DFT results

| Compound | Space group | System | Functional | Remark | Result |
|---|---|---|---|---|---|
| amorphous InGaZnO4 of low density (5.53 g/cm³) | - | O atom (bonded to 3 In and 1 Ga at 1.81 to 2.38 Å), defect-free, quenched sample 3 | HSE06 on r²SCAN geometries | such values missed their lab check; a learned potential made the glass | ¹⁷O quadrupolar coupling constant C_Q -3.85 MHz |
| diamond cubic Si | Fd-3m | Ti on Si's site, neutral, 1e20 defects/cm³ | r²SCAN + T-matrix and Boltzmann transport | this method missed its lab check | mean defect-induced phonon scattering rate at 1 THz 0.34 ns⁻¹; mean defect-induced phonon scattering rate at 1.5 THz 2.0 ns⁻¹; mean defect-induced phonon scattering rate at 2 THz 9.1 ns⁻¹; mean defect-induced phonon scattering rate at 3 THz 310 ns⁻¹; mean defect-induced phonon scattering rate at 4 THz 210 ns⁻¹; mean defect-induced phonon scattering rate at 6 THz 120 ns⁻¹ |
| amorphous SiO2 with 4.1 OH per nm² | - | reaction O-H* + Ru(dmpd)2 → O-Ru(dmpd)* + Hdmpd (Ru(dmpd)2 = bis(2,4-dimethylpentadienyl)ruthenium), 1.45 nm² cell, gas at 10 Pa | transition-state theory on r²SCAN+rVV10 | this method missed its lab check on sticking probabilities; a higher saddle may lie on the way; a lower path may exist; one patch of a glass that a learned potential made; the saddle may be that of another motion; the slab has a lower form | log10 of the net turnover frequency in s⁻¹ at 150 °C, neglecting competing reactions -5.6; log10 of the net turnover frequency in s⁻¹ at 250 °C, neglecting competing reactions -3.7; log10 of the net turnover frequency in s⁻¹ at 350 °C, neglecting competing reactions -3.2; log10 of the net turnover frequency in s⁻¹ at 450 °C, neglecting competing reactions -2.9 |
| a free-standing (011) film of 6 cation layers cut from polar orthorhombic (Pca21) Hf0.5Zr0.5O2 | - | polar axis c, Hf and Zr in alternate planes, bare | HSE06 on r²SCAN+rVV10 geometries | not checked against measurements; includes the effect of the field from its faces' net charge; it may have no barrier to the lower form; only metastable | surface excess energy per unit area relative to the parent crystal, averaged over both sides 1.724 J m-2; relative energy ΔE referenced to monoclinic P21/c bulk 738.7 meV per cation |
| H at the coincidence interface of Rh(111) with bcc Ta(110) | - | one solute atom per 0.75 nm², matched at 6:5 surface cells, rotated by 19.5°, Ta strained by -0.4% and -2.4% | r²SCAN | not checked against measurements; an idealized interface, with no sites tried inside the Ta | E_seg at the most stable segregation site, relative to an interstitial site in bulk Rh (negative if bound) -0.15 eV |
| single Bi atom adsorbed on the bare (1̄11) surface of monoclinic HfO₂ | - | before reaction with the surface | PBEsol | the same calculation in r2SCAN+rVV10 missed its lab check | energy gain on adsorption of an isolated atom, E(slab) + E(free atom) − E(adatom/slab) 1.05 eV |
| fragmentation pathway [IrOCl]⁺ → IrO + [Cl]⁺ (gas phase) | - | - | ωB97M-V//ωB97X-D3(BJ) | not checked against measurements; a ground state's spin is unsure | fragmentation energy at 0 K 6.91 eV |
| oxygen vacancy near the a-Al₂O₃/a-In₃GaZn₂O₈ interface | - | 2.6 Å into the amorphous In3GaZn2O8 from interface 1, total charge +2, reaction: among the atoms of H in the O vacancy + H on a nearby anion, a step that breaks In-H, Zn-H and O-H and forms In-H and O-H | HISS | one path at one site in one model; not checked against measurements | EFS − EIS 0.13 eV |
| substitutional N at the O site in amorphous Ga₂O₃ | - | O site, d(Ga–O) = 1.82, 1.91, 1.95 Å in the defect-free cell | HISS | a learned potential made the glass; not checked against measurements, and a related check on crystals missed; one site in one model | (1−/1+) charge transition level below the CBM 1.93 eV; (1−/1+) charge transition level above the VBM 2.78 eV |
| 6-cation-layer free-standing (101̄0) slab of hexagonal wurtzite AlN (P63mc) | - | (2×1) cell, 2 HF(ads)/31 Å² on each side | r²SCAN+rVV10 | not checked against measurements | deviation of the cation interplanar spacing d_1,2 from its bulk value (planes indexed from the surface, averaged over the two film surfaces) 0.2 %; deviation of the cation interplanar spacing d_2,3 from its bulk value (planes indexed from the surface, averaged over the two film surfaces) 0.0 %; deviation of the cation interplanar spacing d_3,4 from its bulk value (planes indexed from the surface, averaged over the two film surfaces) 0.0 % |
| Ru | P63/mmc | jump of one host Ru atom into a neighboring Ru vacancy, 2.64 Å jump with fractional vector 0.33, 0.67, 0.5 | RPBE + a wind-force scattering model | the same calculation in r2SCAN missed its lab check; its sign is often wrong in transition metals | wind effective charge–resistivity product K for current along the hop direction (negative if the atom is pushed with the electrons) 158 μΩ cm |
| lithium-doped tetragonal ZrO₂ (space group P42/nmc) with Li on 6.25% of its cation sites and compensating vacancies on 4.69% of its O sites | - | σ = 0, single SQS configuration, Zr₃₀Li₂O₆₁ | PBEsol | not checked against measurements; the tetragonal cell is distorted, and is tetragonal only on average | average ion-clamped dielectric constant ε∞ 5.31 |
| gas-phase oxidative-addition pathway from Pt(CH₃)₂(CO)₂ + HCl to PtH(CH₃)₂Cl(CO)₂ | - | - | ωB97X-D3(BJ) | - | entropy of activation at 298 K with respect to the free reactants (singlet channel, 1 bar standard state) -145.8 J/(mol K); zero-point energy correction to the activation enthalpy from separated reactants (singlet pathway) 2.5 kJ mol⁻¹ |
| decomposition of surface-bound CH₂CHCHC to surface-bound CHCHCHC and hydrogen adatom on Rh(211) | - | - | optB88-vdW//rev-vdW-DF2 | not checked against measurements | reaction energy E_rxn, non-interacting separate adsorbates 0.06 eV |
| a free-standing (011) film of 8 cation layers cut from monoclinic (P21/c) ZrO2 | - | at -3% biaxial strain, bare | r²SCAN+rVV10 | not checked against measurements | effective coordination number in cation layer 1 from the surface, averaged over both faces 5.0; effective coordination number in cation layer 2 from the surface, averaged over both faces 6.1; effective coordination number in cation layer 3 from the surface, averaged over both faces 6.6; effective coordination number in cation layer 4 from the surface, averaged over both faces 6.7 |
| GaF3(01-12) at its fivefold site | - | reaction Ga(acac)* + 2 F* → Ga vacancy + GaF2(acac)(g) at a top Ga atom (originally bonded to 5 F), 2.01 nm² cell | ωB97M-V//r²SCAN+rVV10 | not checked against measurements | etch product desorption energy 4.76 eV |
| the gas-phase dissociative ionization e⁻ + RuO2(OH)2 → RuO(OH)2 + O⁺ + 2 e⁻ | - | - | ωB97M-V//ωB97X-D3(BJ) | not checked against measurements; a ground state's spin is unsure | thermodynamic threshold (T = 0 K) 17.59 eV |
| zincblende BP | F4̄3m | Cr in an interstitial position, chemical potentials referenced to the elemental phases | rev-vdW-DF2 with HSE06 band edges | a lower state may be missing; not checked against measurements | midgap formation energy 3.72 eV; ground-state defect charge for EF − EV = Eg/2 0.00 e |
| the reaction SiH3Cl* → SiH3* + Cl* on Si-terminated Mo3Si(110) | - | - | RPBE//rev-vdW-DF2 | - | energy barrier for the surface reaction from the adsorbed initial state 0.29 eV; apparent activation energy relative to the gas-phase reactant -0.61 eV |
| intermediate in the aqueous cleavage of the Si-O bond of Si(NHSiH3)2(OH)-OSiH3 (a cluster model of silicon oxynitride) by HF2⁻ | - | 3 further explicit waters, etchant at 1 mol/L, associative path; at this point: adduct | B3LYP-D4/C-PCM | - | Si–O distance to the leaving group 1.751 angstrom; interatomic distance between Si and F in the new bond 1.783 angstrom; ∠(new bond, bond to LG) 179 deg |
| TS of the addition reaction MoO₂F₂(g) + H₂O(g) → MoO(OH)₂F₂(g) | - | singlet-state reaction | ωB97X-D3(BJ) | - | magnitude of the imaginary vibrational frequency 1476 cm⁻¹; q_Hirshfeld (first reactant fragment) -0.02 e |
| the aqueous cleavage of the Si-N bond of Si(CH3)(NH2)2-NHSiH3 (a cluster model of SiCN) by HF with H3O⁺ | - | 3 further explicit waters, etchant at 1 mol/L, its parts already together, an alternative to the lowest path found, associative path | PBE0-D3(BJ)/SMD//B3LYP-D4 | this method missed its lab check; ωB97M-V's Si-N barriers are far below those from measured etch rates | Gibbs free energy barrier at 25 °C (largest rise from the reactants or any preceding minimum) 41.2 kJ mol⁻¹ |
| reaction C2H4* → 2 CH2* on Si/Ti-terminated C54-TiSi2(131) (axes a < b < c) | - | - | RPBE//rev-vdW-DF2 | not checked against measurements | reaction energy E_rxn, non-interacting separate adsorbates -0.07 eV |
| MoO₂Cl⁻ formation by electron attachment to gas-phase MoO₂HCl with loss of a neutral hydrogen atom | - | - | B2GP-PLYP-D3(BJ)//ωB97X-D3(BJ) | not checked against measurements; a ground state's spin is unsure | thermodynamic threshold (T = 0 K) 0.70 eV |
| YRu₂P₂ (yttrium ruthenium phosphide) | I4/mmm | r2SCAN-relaxed structure | HSE06 + Boltzmann transport with a constant mean free path | the same calculation in r2SCAN missed its lab check | ordinary Hall coefficient for B ∥ a and ωcτ ≪ 1 at 295 K (RH < 0 for electrons) 4.35 ×10⁻¹⁰ m³/C; ordinary Hall coefficient R0 in the low-field limit (T = 295 K, H ∥ c, negative for electrons) 0.483 ×10⁻¹⁰ m³/C; direction-averaged ordinary low-field Hall coefficient RH at 295 K (negative for electrons) 3.06 ×10⁻¹⁰ m³/C |
| the gas-phase ion-pair formation e⁻ + SeH(CF3) → SeH⁻ + CF3⁺ + e⁻ | - | - | CCSD(T)//ωB97X-D3(BJ) | not checked against measurements | thermodynamic threshold (T = 0 K) 9.62 eV |
| Ta₃S₂ (tantalum sulfide) | Aem2 | structure optimized with r2SCAN, axes chosen so that b > a > c | PBEsol + Boltzmann transport with a constant mean free path | the same calculation in r2SCAN missed its lab check; its Fermi surface is small, so slight doping could change this greatly; so anisotropic that a polycrystal's value can lie far from the mean | ordinary Hall coefficient for B ∥ a and ωcτ ≪ 1 at 295 K (RH < 0 for electrons) 214 ×10⁻¹⁰ m³/C; low-field ordinary Hall constant at 295 K for a field applied along the b direction (positive if hole-like) 12.2 ×10⁻¹⁰ m³/C; ordinary Hall coefficient R0 in the low-field limit (T = 295 K, H ∥ c, negative for electrons) -168 ×10⁻¹⁰ m³/C; direction-averaged ordinary low-field Hall coefficient RH at 295 K (negative for electrons) 19.3 ×10⁻¹⁰ m³/C |
| gas-phase reaction Li(OEt) → Li(OH) + C2H4 | - | - | ωB97M(2)//PBE0-D3(BJ) | not checked against measurements | ΔH_298K for the reaction 58.3 kJ mol⁻¹ |
| bare TiN(100) | - | O atom (bonded to S) of intact adsorbed MeSO3H, coverage 0.86 per nm² | RPBE ΔSCF on r²SCAN+rVV10 geometries | not checked against measurements; at best metastable, as a reacted form is lower; the hole is probably overscreened in this small cell; a charge-transfer final state, so the main line may lie higher | core-level O 1s binding-energy shift (relative to O bonded to S in gaseous MeSO3H, after adding the adsorbate-free surface's work function) -1.93 eV |
| Ce-alloyed polar Pca2₁ HfO₂ with Ce on 6.25% of cation sites | - | single-domain (111) epitaxial film at 0% in-plane biaxial strain, single Hf₃₀Ce₂O₆₄ SQS, 1 ∥ long axis, 3 ∥ polarization defined relative to the fluorite phase | PBEsol | not checked against measurements | effective d33 of a film clamped by its substrate, along the film normal -2.19 pm/V |
| tetragonal P4mm BaTiO₃(001) ferroelectric capacitor with Pt(001) electrodes under short-circuit boundary conditions | - | 25 cation planes thick, ending in TiO2, fcc Pt strained to fit the film, abrupt single-domain model, planes counted from the interface that the polarization points away from | r²SCAN+rVV10 | not checked against measurements | Bader charge averaged over the cations in cation plane 7 2.29 e; Bader charge averaged over the cations in cation plane 8 1.56 e; Bader charge averaged over the cations in cation plane 9 2.29 e; Bader charge averaged over the cations in cation plane 10 1.56 e; Bader charge averaged over the cations in cation plane 11 2.29 e; Bader charge averaged over the cations in cation plane 12 1.56 e |
| SiHFBr → SiFBr + H (gas phase) | - | - | PBE0-D3(BJ)//ωB97X-D3(BJ) | not checked against measurements | bond dissociation energy at 0 K 1.96 eV |